Computed values

Sodium on the indium site in zinc-blende InP (F-43m) (charge -1, spin 1/2, about C3v symmetry, nucleus: In with 4 P at 2.55 to 2.56 Å, 4.52 Å from the atom with the most spin, mean of 3 alike) was studied in PBEsol on HSE06 geometries (remark: the isotropic part lacks core polarization), where its isotropic hyperfine coupling constant a_iso for ¹¹⁵In equals -15.3 MHz and its ¹¹⁵In anisotropic HF coupling A_aniso (A∥ = A_iso + 2A_aniso) equals -0.41 MHz.